Simulation summary

formula; space group; theory; remark; energy of mixing from K3GeSe3 and K3PbSe3 in the C2/m structure [meV/atom]
Ge1 K6 Pb1 Se6; Cm; PBEsol0; doubtful: it includes the strain energy of another functional's geometry; -2.433